amorphous phase of In-Ga-Zn-O with 3:2:1 cation stoichiometry, O atom (bonded to 1 In, 1 Ga and 1 Zn; to 2 In, 1 Ga and 1 Zn without the defect; 3.35 Å from the defect) at interstitial H (charge -1; as H on metal; nearest metals In at 1.7 Å, Zn at 2.8 Å, In at 3.1 Å, Ga at 3.2 Å and Ga at 3.2 Å); r2SCAN (remark: not checked against measurements; a learned potential made the glass; usually not the lowest form at this charge; without the cell's charged background, about 0.2 eV higher per unit of positive charge; with the core hole its sign may differ); initial-state O 1s binding-energy shift (relative to its element's mean in the defect-free film) 0.14 eV; initial-state O 1s binding-energy shift (relative to the same atom without the defect) -0.33 eV
amorphous In-Ga-O with In:Ga = 3:1, O atom (bonded to 3 In; 2.83 Å from the defect) at interstitial H (charge -1; as H on metal; nearest metals In at 1.9 Å, In at 2.0 Å, Ga at 2.8 Å, Ga at 3.2 Å and In at 3.4 Å); r2SCAN (remark: not checked against measurements; a learned potential made the glass; usually not the lowest form at this charge; without the cell's charged background, about 0.2 eV higher per unit of positive charge; with the core hole its sign may differ); initial-state O 1s binding-energy shift (relative to its element's mean in the defect-free film) -0.54 eV; initial-state O 1s binding-energy shift (relative to the same atom without the defect) -0.15 eV
amorphous In-Zn-O with In:Zn = 1:1, O atom (bonded to 1 In and 2 Zn; 3.16 Å from the defect) at an O vacancy holding one H (charge +1; as H on metal; the missing O was bonded to 1 In and 3 Zn; nearest metals Zn at 1.9 Å, In at 1.9 Å, Zn at 2.1 Å, Zn at 2.6 Å and Zn at 3.3 Å); r2SCAN (remark: not checked against measurements; a learned potential made the glass; without the cell's charged background, about 0.2 eV higher per unit of positive charge; with the core hole its sign may differ); initial-state O 1s binding-energy shift (relative to its element's mean in the defect-free film) -0.13 eV; initial-state O 1s binding-energy shift (relative to the same atom without the defect) 0.05 eV
a-InGaZnO4 at a low density of 5.53 g/cm³, O atom (bonded to 2 Ga and 1 Zn; 3.31 Å from the defect) at interstitial H (charge -1; as H on metal; nearest metals In at 1.9 Å, In at 2.0 Å, Zn at 2.2 Å, Ga at 3.2 Å and Zn at 3.3 Å); r2SCAN (remark: not checked against measurements; a learned potential made the glass; usually not the lowest form at this charge; without the cell's charged background, about 0.2 eV higher per unit of positive charge; with the core hole its sign may differ); initial-state O 1s binding-energy shift (relative to its element's mean in the defect-free film) 0.46 eV; initial-state O 1s binding-energy shift (relative to the same atom without the defect) 0.06 eV
amorphous phase of In-Ga-Zn-O with 4:2:3 cation stoichiometry, O atom (bonded to 3 In and 1 Ga; 2.50 Å from the defect) at an O vacancy holding two H (charge 0; as two H on metals; the missing O was bonded to 3 In; nearest metals In at 2.0 Å, In at 2.2 Å, In at 2.3 Å, Ga at 3.0 Å and Zn at 3.1 Å); r2SCAN (remark: not checked against measurements; a learned potential made the glass; with the core hole its sign may differ); initial-state O 1s binding-energy shift (relative to its element's mean in the defect-free film) 0.19 eV; initial-state O 1s binding-energy shift (relative to the same atom without the defect) -0.17 eV
amorphous In-Ga-Zn oxide (In:Ga:Zn = 1:2:1), O atom (bonded to 1 In and 2 Ga; 3.60 Å from the defect) at an O vacancy holding one H (charge -1; as H on metal; the missing O was bonded to 1 In, 1 Ga and 1 Zn; nearest metals In at 2.0 Å, Zn at 2.1 Å, Ga at 2.6 Å, Ga at 3.2 Å and Zn at 3.5 Å); r2SCAN (remark: not checked against measurements; a learned potential made the glass; metals trap two of the electrons, and in HSE06 such forms are almost never as stable as charge +1; includes a lasting rearrangement of the glass; without the cell's charged background, about 0.2 eV higher per unit of positive charge; with the core hole its sign may differ); initial-state O 1s binding-energy shift (relative to its element's mean in the defect-free film) -0.08 eV; initial-state O 1s binding-energy shift (relative to the same atom without the defect) -0.15 eV
amorphous phase of In-Ga-Zn-O with 5:1:3 cation stoichiometry, O atom (bonded to 1 In, 1 Ga and 2 Zn; 3.87 Å from the defect) at an O vacancy holding one H (charge -1; as H on metal; the missing O was bonded to 3 In and 1 Zn; nearest metals In at 1.7 Å, Zn at 2.1 Å, In at 2.5 Å, In at 2.6 Å and In at 3.4 Å); r2SCAN (remark: not checked against measurements; a learned potential made the glass; it may ionize in a larger cell; metals trap two of the electrons, and in HSE06 such forms are almost never as stable as charge +1; without the cell's charged background, about 0.2 eV higher per unit of positive charge; with the core hole its sign may differ); initial-state O 1s binding-energy shift (relative to its element's mean in the defect-free film) 0.01 eV; initial-state O 1s binding-energy shift (relative to the same atom without the defect) 0.09 eV
amorphous phase of In-Ga-Zn-O with 2:3:1 cation stoichiometry, O atom (bonded to 1 In and 2 Ga; 2.07 Å from the defect) at interstitial H (charge +1; as a hydroxyl; nearest metals Ga at 2.4 Å, In at 2.4 Å, Zn at 2.5 Å, Ga at 2.6 Å and Ga at 2.9 Å); r2SCAN (remark: not checked against measurements; a learned potential made the glass; without the cell's charged background, about 0.2 eV higher per unit of positive charge; with the core hole its sign may differ); initial-state O 1s binding-energy shift (relative to its element's mean in the defect-free film) 0.23 eV; initial-state O 1s binding-energy shift (relative to the same atom without the defect) 0.13 eV
amorphous phase of In-Ga-Zn-O with 3:1:2 cation stoichiometry, O atom (bonded to 2 In and 2 Ga; 2.69 Å from the defect) at interstitial H (charge -1; as H on metal; nearest metals Ga at 1.7 Å, In at 1.9 Å, Zn at 2.2 Å, Ga at 3.0 Å and In at 3.4 Å); r2SCAN (remark: not checked against measurements; a learned potential made the glass; the structure isn't a minimum in HSE06; usually not the lowest form at this charge; without the cell's charged background, about 0.2 eV higher per unit of positive charge; with the core hole its sign may differ); initial-state O 1s binding-energy shift (relative to its element's mean in the defect-free film) 0.29 eV; initial-state O 1s binding-energy shift (relative to the same atom without the defect) -0.32 eV
amorphous In-Ga oxide (In:Ga = 1:1), O atom (bonded to 2 In and 1 Ga; 3.21 Å from the defect) at an O vacancy holding one H (charge +1; as H on metal; the missing O was bonded to 3 In; nearest metals In at 2.0 Å, In at 2.2 Å, In at 2.5 Å, Ga at 3.4 Å and In at 3.4 Å); r2SCAN (remark: not checked against measurements; a learned potential made the glass; without the cell's charged background, about 0.2 eV higher per unit of positive charge; with the core hole its sign may differ); initial-state O 1s binding-energy shift (relative to its element's mean in the defect-free film) 0.06 eV; initial-state O 1s binding-energy shift (relative to the same atom without the defect) 0.06 eV
amorphous phase of In-Ga-Zn-O with 2:1:1 cation stoichiometry, O atom (bonded to 3 In and 1 Ga; to 2 In and 1 Ga without the defect; 3.71 Å from the defect) at an O vacancy (charge +2; the missing O was bonded to 1 In, 1 Ga and 2 Zn; nearest metals Zn at 1.9 Å, In at 2.4 Å, Zn at 2.8 Å, Ga at 2.8 Å and Ga at 3.6 Å); r2SCAN (remark: not checked against measurements; a learned potential made the glass; includes a lasting rearrangement of the glass; without the cell's charged background, about 0.2 eV higher per unit of positive charge; with the core hole its sign may differ); initial-state O 1s binding-energy shift (relative to its element's mean in the defect-free film) 0.38 eV; initial-state O 1s binding-energy shift (relative to the same atom without the defect) 0.49 eV
amorphous phase of In-Ga-Zn-O with 1:3:2 cation stoichiometry, O atom (bonded to 1 In and 2 Ga; 2.87 Å from the defect) at an O vacancy (charge +2; the missing O was bonded to 2 In and 1 Ga; nearest metals Ga at 2.0 Å, Ga at 2.4 Å, In at 2.4 Å, In at 3.0 Å and Ga at 3.0 Å); r2SCAN (remark: not checked against measurements; a learned potential made the glass; includes a lasting rearrangement of the glass; without the cell's charged background, about 0.2 eV higher per unit of positive charge; with the core hole its sign may differ); initial-state O 1s binding-energy shift (relative to its element's mean in the defect-free film) -0.21 eV; initial-state O 1s binding-energy shift (relative to the same atom without the defect) -0.34 eV
amorphous In-Ga-Zn oxide (In:Ga:Zn = 3:1:1), O atom (bonded to 2 In and 2 Ga; 2.71 Å from the defect) at an O vacancy holding one H (charge +1; as H on metal; the missing O was bonded to 3 In and 1 Ga; nearest metals Ga at 2.0 Å, In at 2.3 Å, In at 2.4 Å, In at 2.5 Å and In at 2.9 Å); r2SCAN (remark: not checked against measurements; a learned potential made the glass; without the cell's charged background, about 0.2 eV higher per unit of positive charge; with the core hole its sign may differ); initial-state O 1s binding-energy shift (relative to its element's mean in the defect-free film) 0.43 eV; initial-state O 1s binding-energy shift (relative to the same atom without the defect) 0.32 eV
amorphous Ga-Zn-O with Ga:Zn = 1:1, O atom (bonded to 2 Ga and 1 Zn; 1.91 Å from the defect) at interstitial H (charge -1; as a hydroxyl; nearest metals Ga at 2.4 Å, Zn at 2.4 Å, Ga at 2.7 Å, Ga at 2.8 Å and Ga at 2.8 Å); r2SCAN (remark: not checked against measurements; a learned potential made the glass; metals trap two of the electrons, and in HSE06 such forms are almost never as stable as charge +1; includes a lasting rearrangement of the glass; without the cell's charged background, about 0.2 eV higher per unit of positive charge; with the core hole its sign may differ); initial-state O 1s binding-energy shift (relative to its element's mean in the defect-free film) 0.06 eV; initial-state O 1s binding-energy shift (relative to the same atom without the defect) 0.44 eV
amorphous In-Zn oxide (In:Zn = 1:5), O atom (bonded to 4 Zn; 3.36 Å from the defect) at an O vacancy (charge 0; the missing O was bonded to 4 Zn; nearest metals Zn at 1.4 Å, Zn at 1.7 Å, Zn at 2.1 Å, Zn at 2.5 Å and Zn at 3.6 Å); r2SCAN (remark: not checked against measurements; a learned potential made the glass; with the core hole its sign may differ); initial-state O 1s binding-energy shift (relative to its element's mean in the defect-free film) -0.20 eV; initial-state O 1s binding-energy shift (relative to the same atom without the defect) -0.26 eV
amorphous phase of In-Ga-Zn-O with 5:1:6 cation stoichiometry, O atom (bonded to 1 In and 3 Zn; 2.65 Å from the defect) at an O vacancy holding one H (charge +1; as H on metal; the missing O was bonded to 2 In and 2 Zn; nearest metals Zn at 2.2 Å, In at 2.2 Å, Zn at 2.6 Å, Zn at 2.6 Å and In at 2.7 Å); r2SCAN (remark: not checked against measurements; a learned potential made the glass; without the cell's charged background, about 0.2 eV higher per unit of positive charge; with the core hole its sign may differ); initial-state O 1s binding-energy shift (relative to its element's mean in the defect-free film) 0.38 eV; initial-state O 1s binding-energy shift (relative to the same atom without the defect) 0.25 eV
amorphous In-Ga-Zn oxide (In:Ga:Zn = 2:2:1), O atom (bonded to 1 In and 2 Ga; 3.57 Å from the defect) at interstitial H (charge +1; as a hydroxyl; nearest metals Zn at 2.4 Å, Zn at 2.6 Å, In at 2.7 Å, In at 2.7 Å and In at 2.8 Å); r2SCAN (remark: not checked against measurements; a learned potential made the glass; without the cell's charged background, about 0.2 eV higher per unit of positive charge; with the core hole its sign may differ); initial-state O 1s binding-energy shift (relative to its element's mean in the defect-free film) 0.58 eV; initial-state O 1s binding-energy shift (relative to the same atom without the defect) -0.12 eV
amorphous In-Zn-O with In:Zn = 5:1, O atom (bonded to 3 In and 1 Zn; 2.57 Å from the defect) at interstitial H (charge -1; as H on metal; nearest metals In at 1.9 Å, In at 1.9 Å, In at 2.1 Å, In at 3.0 Å and In at 3.2 Å); r2SCAN (remark: not checked against measurements; a learned potential made the glass; usually not the lowest form at this charge; without the cell's charged background, about 0.2 eV higher per unit of positive charge; with the core hole its sign may differ); initial-state O 1s binding-energy shift (relative to its element's mean in the defect-free film) 0.09 eV; initial-state O 1s binding-energy shift (relative to the same atom without the defect) -0.11 eV
amorphous-phase Ga2O3, O atom (bonded to 3 Ga; 3.24 Å from the defect) at an O vacancy holding one H (charge -1; as H on metal; the missing O was bonded to 3 Ga; nearest metals Ga at 1.7 Å, Ga at 1.9 Å, Ga at 2.2 Å, Ga at 2.7 Å and Ga at 3.2 Å); r2SCAN (remark: not checked against measurements; a learned potential made the glass; metals trap two of the electrons, and in HSE06 such forms are almost never as stable as charge +1; without the cell's charged background, about 0.2 eV higher per unit of positive charge; with the core hole its sign may differ); initial-state O 1s binding-energy shift (relative to its element's mean in the defect-free film) 0.28 eV; initial-state O 1s binding-energy shift (relative to the same atom without the defect) 0.15 eV
amorphous Ga-Zn-O with Ga:Zn = 2:1, O atom (bonded to 2 Ga and 1 Zn; 2.96 Å from the defect) at an O vacancy (charge +2; the missing O was bonded to 3 Ga; nearest metals Ga at 2.2 Å, Ga at 2.2 Å, Ga at 2.8 Å, Ga at 3.3 Å and Zn at 3.4 Å); r2SCAN (remark: not checked against measurements; a learned potential made the glass; includes a lasting rearrangement of the glass; without the cell's charged background, about 0.2 eV higher per unit of positive charge; with the core hole its sign may differ); initial-state O 1s binding-energy shift (relative to its element's mean in the defect-free film) -0.14 eV; initial-state O 1s binding-energy shift (relative to the same atom without the defect) 0.38 eV
amorphous Ga-Zn-O with Ga:Zn = 5:1, O atom (bonded to 3 Ga; 2.81 Å from the defect) at an O vacancy (charge 0; the missing O was bonded to 3 Ga; nearest metals Ga at 1.5 Å, Ga at 1.6 Å, Ga at 2.2 Å, Ga at 3.4 Å and Ga at 3.7 Å); r2SCAN (remark: not checked against measurements; a learned potential made the glass; with the core hole its sign may differ); initial-state O 1s binding-energy shift (relative to its element's mean in the defect-free film) 0.00 eV; initial-state O 1s binding-energy shift (relative to the same atom without the defect) -0.02 eV
amorphous phase of In-Ga-Zn-O with 1:1:4 cation stoichiometry, O atom (bonded to 1 In and 3 Zn; 3.17 Å from the defect) at an O vacancy holding one H (charge -1; as H on metal; the missing O was bonded to 1 In, 1 Ga and 2 Zn; nearest metals Zn at 1.6 Å, In at 1.6 Å, Zn at 2.1 Å, Zn at 2.4 Å and Ga at 2.9 Å); r2SCAN (remark: not checked against measurements; a learned potential made the glass; it may ionize in a larger cell; metals trap two of the electrons, and in HSE06 such forms are almost never as stable as charge +1; without the cell's charged background, about 0.2 eV higher per unit of positive charge; with the core hole its sign may differ); initial-state O 1s binding-energy shift (relative to its element's mean in the defect-free film) -0.03 eV; initial-state O 1s binding-energy shift (relative to the same atom without the defect) 0.13 eV
amorphous phase of In-Ga-Zn-O with 4:1:1 cation stoichiometry, O atom (bonded to 3 In; to 3 In and 1 Ga without the defect; 2.72 Å from the defect) at an O vacancy holding one H (charge -1; as H on metal; the missing O was bonded to 2 In and 2 Ga; nearest metals Ga at 1.8 Å, Ga at 2.2 Å, In at 2.3 Å, In at 2.3 Å and Ga at 3.4 Å); r2SCAN (remark: not checked against measurements; a learned potential made the glass; the structure isn't a minimum in HSE06; it may ionize in a larger cell; metals trap two of the electrons, and in HSE06 such forms are almost never as stable as charge +1; without the cell's charged background, about 0.2 eV higher per unit of positive charge; with the core hole its sign may differ); initial-state O 1s binding-energy shift (relative to its element's mean in the defect-free film) 0.34 eV; initial-state O 1s binding-energy shift (relative to the same atom without the defect) 0.00 eV
amorphous In-Zn oxide (In:Zn = 2:1), O atom (bonded to 3 In and 1 Zn; 2.99 Å from the defect) at interstitial H (charge +1; as a hydroxyl; nearest metals Zn at 2.3 Å, In at 2.6 Å, In at 2.7 Å, In at 2.8 Å and In at 2.8 Å); r2SCAN (remark: not checked against measurements; a learned potential made the glass; without the cell's charged background, about 0.2 eV higher per unit of positive charge; with the core hole its sign may differ); initial-state O 1s binding-energy shift (relative to its element's mean in the defect-free film) 0.11 eV; initial-state O 1s binding-energy shift (relative to the same atom without the defect) 0.15 eV